First-principles data

Formula  System  Functional  Remark  Result
gas-phase silylation Ru(CH3)Cp(CO)2 + Si2H6 → Ru(SiH3)Cp(CO)2 + SiH3CH3  -  ωB97M-V//ωB97X-D3(BJ)  not checked against measurements  ΔHr(T = 298 K) -130.9 kJ/mol; ΔGr at 1 bar and 100 °C -129.3 kJ/mol; ΔGr at 1 bar and 200 °C -128.5 kJ/mol; ΔGr at 1 bar and 300 °C -127.7 kJ/mol; ΔGr at 1 bar and 400 °C -126.8 kJ/mol
third transition state in the aqueous cleavage of the Si-O bond of SiF3-OSi(CH3)3 (a cluster model of a silylated oxide or low-k film) by HF2⁻  3 further explicit waters, etchant at 1 mol/L, associative path; at this point: Si-O breaks  B3LYP-D4/C-PCM  -  distance between the central Si and the leaving O 3.137 Å; modulus of the imaginary frequency ωi 46 cm⁻¹
elementary step Ru(CO)3* + * → Ru(CO)2* + CO* on Ru(0001)  -  rev-vdW-DF2  this method puts whole depositions too far uphill  ΔE_rxn (species adsorbed separately) -0.11 eV
m-HfO2 (110) slab in vacuum (P21/c, 8 cation layers)  per face and per 38 Å² cell: 1 O exchanged, each for 2 F  r2SCAN+rVV10  not checked against measurements  average bond distance in metal layer 1 counting inward from the surface (mean of top and bottom) 2.070 Å; average bond distance in metal layer 2 counting inward from the surface (mean of top and bottom) 2.125 Å; average bond distance in metal layer 3 counting inward from the surface (mean of top and bottom) 2.119 Å; average bond distance in metal layer 4 counting inward from the surface (mean of top and bottom) 2.125 Å
HCl/hydroxylated β-Ga2O3(010) (HCl coverage 4.4 nm⁻², initial terminal OH 5.8 nm⁻², initial bridging OH 5.8 nm⁻²)  removal of one surface atom as H2O(g), surface area of 1.37 nm² per cell  rev-vdW-DF2//r2SCAN+rVV10  not checked against measurements; an upper bound  lowest removal energy found among the sites, with any ligands supplied by the surface 0.60 eV
(Al, Nb):Hf0.5Zr0.5O2, antipolar orthorhombic Pbca, Al/(all cations) = 12.5%, Nb/(all cations) = 12.5%  cell and ions relaxed to zero stress, single Hf12Zr12Al4Nb4O64 SQS cell  LDA  not checked against measurements  pseudocubic short-axis length 4.901 Å; intermediate pseudo-cubic cell parameter 4.969 Å; long-axis lattice parameter of the pseudocubic cell 5.133 Å
uncovered, distorted (100) face of TaN in its cubic phase  C atom (bonded to O and 2 C) of intact adsorbed acetylacetone (enol), θ = 0.65 nm⁻²  PBEsol ΔSCF on r2SCAN+rVV10 geometries  not checked against measurements; the thin slab distorts; the surface is metastable, as it has a lower form; the slab is probably too thin, so it may be 0.4 eV off; at best metastable, as a reacted form is lower  core-level C 1s binding-energy shift (relative to C bonded to O and 2 C in gaseous Hacac, 1.25, 1.43 and 1.50 Å from its heavy neighbours, after adding the adsorbate-free surface's work function) -3.06 eV
amorphous SiO2 with a methylated surface, used as a model of SiOCH, having 2.8 Si-CH3 and 1.4 OH per square nanometer  reaction O-H* + Si3H8 → O-SiH(SiH3)2* + H2, A = 1.45 nm², P = 10 Pa  transition-state theory on r2SCAN+rVV10  this method missed its lab check on sticking probabilities; one patch of a glass that a learned potential made; the slab may have a lower form  log10(net TOF / s⁻¹) at 150 °C, without competing reactions -13.3; log10(net TOF / s⁻¹) at 250 °C, without competing reactions -10.9; log10(net TOF / s⁻¹) at 350 °C, without competing reactions -9.2; log10(net TOF / s⁻¹) at 450 °C, without competing reactions -8.0
free-standing (101)-oriented anatase TiO2 film (I41/amd, 4 cation layers thick)  2×1 surface unit cell, area 39 Å², NH3 adsorbed on both sides, 1 on each  PBEsol on r2SCAN+rVV10 geometries  not checked against measurements; sensitive to the arrangement of H  magnitude of the vacuum potential step across the slab 0.03 eV
Ru_i in amorphous Hf2Si2O5N2  averaged over the lowest-energy site in each cell  PBEsol on r2SCAN geometries  not checked against measurements; a learned potential made the glass  (0/1+) defect level above the top of the valence band 1.27 eV; (1-/0) defect level above the top of the valence band 2.25 eV
α-Al2O3(0001), hydroxylated, 15.3 bridging OH groups/nm²  reaction O-H* + SiCl4 → O-SiCl3* + HCl (first ligand exchange), A = 1.37 nm² per surface cell  r2SCAN+rVV10  this method missed its lab check on barriers  activation energy from the adsorbed state 0.80 eV; ETS − E(separated reactants) 0.36 eV; overall reaction barrier, maximum energy rise from any state to a subsequent state, including product desorption 0.80 eV
electron-attachment-induced dissociation of gaseous IF into I⁻ and a neutral fluorine atom  -  PBE0-D3(BJ)//ωB97X-D3(BJ)  not checked against measurements  thermochemical onset at 0 K -0.35 eV